| Formula | Space group | System | experiment | Functional | Remark | Result |
|---|---|---|---|---|---|---|
| monoclinic GaIrLa2 | P21/m, #11 | - | - | r2SCAN | - | volume 26.3 Å³/atom |
| monoclinic CdK2O4Sn | C2, #5 | - | - | HSE06 with spin-orbit coupling where it matters, averaged at 300 K, over all directions | - | mean hole mass in HSE06 2.68 mₑ |
| cubic HfNi12Zn3 | Im-3m, #229 | - | - | PBEsol | - | volume 11.3 Å³/atom |
| CaNiIn4 | Cmcm | - | - | r2SCAN | - | resistivity times mean free path 16.5 10⁻¹⁶ Ω m²; resistivity times mean free path, along the best axis 12.5 10⁻¹⁶ Ω m²; resistivity times mean free path, along the worst axis 22.9 10⁻¹⁶ Ω m²; spin polarisation of the current, negative for the minority spin 0.00 % |
| orthorhombic MnSi2Zr | Immm, #71 | (110) face | - | PBEsol | - | surface energy 2.31 J/m2 |
| VF2 | P42/mnm | - | - | Meep, on r2SCAN with the gap of HSE06 | - | wire-grid extinction ratio at 193 nm 1.6 dB; wire-grid transmittance at 193 nm 79 % |
| AgMg2GaTe4 | I-42m | - | - | r2SCAN+rVV10 | - | lattice thermal conductivity in its best direction at 300 K by the Boltzmann equation in r2SCAN 2.59 W/(m K) |
| orthorhombic holmium nickelate | - | - | - | r2SCAN | 4f moments left out | largest atomic moment 0.94 μB; magnetisation 0.22 T; size of the spin polarisation at Fermi level 100 %; lead of parallel spins over the best other order 38 meV per magnetic atom |
| monoclinic ordered Y2Se0.5S2.5 | C2/m, #12 | - | - | r2SCAN | - | shear modulus 26 GPa; Young's modulus 65 GPa |
| beta-Ge3N4 | P63/m | - | - | r2SCAN | - | electronic permittivity by r2SCAN 4.77 |
| half-Heusler MgPdSb | F-43m, #216 | - | - | PBEsol | - | net magnetic moment 0.00 μB/atom |
| beta-zinc molybdate | - | - | band gap = 3.22 eV (wolframite) | HSE06 | - | calculated band gap 3.53 eV |